First-principles data

* cubic Rb₄CdI₆ [#229]: r²SCAN+rVV10 calculated density 3.78 g/cm3, formation energy with respect to competing phases 53 meV/atom, E_coh 2.61 eV atom⁻¹
* monoclinic Y₈Co₂Zn₇ [#10]: r2SCAN meta-GGA calculated density 5.80 g/cm3, E_coh 3.39 eV atom⁻¹, DOS(EF) 0.66 per eV per atom
* Y2WOs3 [P63/mmc]: DFT (PBE) calculated density 13.90 g/cm3, E_coh 7.26 eV atom⁻¹, DOS(EF) 1.12 per eV per atom
* hexagonal YCo₃Pt₂ [#191]: r2SCAN meta-GGA calculated density 11.61 g/cm3, E_coh 5.34 eV atom⁻¹, DOS(EF) 0.933 per eV per atom
* monoclinic ScHf₂TiN₅ [#8]: r2SCAN meta-GGA calculated density 7.86 g/cm3, formation energy with respect to competing phases 32 meV/atom, E_coh 6.93 eV atom⁻¹
* orthorhombic Cr₂Te₂I [#62]: r²SCAN+rVV10 calculated density 5.92 g/cm3, formation energy with respect to competing phases 59 meV/atom, E_coh 3.23 eV atom⁻¹, DOS(EF) 0.43 per eV per atom
* hexagonal Rb₂ZrO₃ [#189]: r²SCAN+rVV10 calculated density 5.13 g/cm3, formation energy with respect to competing phases 139 meV/atom, E_coh 5.27 eV atom⁻¹
* La2CuI2 [R-3m]: r²SCAN+D3 calculated density 5.54 g/cm3, formation energy with respect to competing phases 134 meV/atom, DOS(EF) 0.70 per eV per atom
* cubic Cs₂KRhF₆ [#225]: r2SCAN meta-GGA calculated density 4.66 g/cm3, formation energy with respect to competing phases -43 meV/atom, E_coh 3.96 eV atom⁻¹; vs expt.: density 4.59 g/cm³ (elpasolite, powder)
* orthorhombic BaNiC₂ [#63]: r²SCAN+rVV10 calculated density 5.88 g/cm3, formation energy with respect to competing phases 9 meV/atom, E_coh 5.76 eV atom⁻¹
* orthorhombic ReCl₄ [#43]: r²SCAN+rVV10 calculated density 4.80 g/cm3, formation energy with respect to competing phases 44 meV/atom, E_coh 3.50 eV atom⁻¹
* orthorhombic Mg₃MnTe₄ [#62]: r²SCAN+rVV10 calculated density 3.99 g/cm3, E_coh 3.25 eV atom⁻¹
* hexagonal Rb₃CoO₃Br [#176]: r²SCAN+U calculated density 3.90 g/cm3, formation energy with respect to competing phases 37 meV/atom
* rhombohedral Ca₂AlSbO₆ [#146]: r2SCAN meta-GGA calculated density 4.43 g/cm3, formation energy with respect to competing phases 42 meV/atom, E_coh 5.49 eV atom⁻¹
* rhombohedral TiTaCo₄Al₂ [#166]: r2SCAN meta-GGA calculated density 8.53 g/cm3, E_coh 5.39 eV atom⁻¹, DOS(EF) 0.357 per eV per atom
* triclinic Y₆PtI₁₀ [#2]: r²SCAN+rVV10 calculated density 5.29 g/cm3, formation energy with respect to competing phases -12 meV/atom, E_coh 4.26 eV atom⁻¹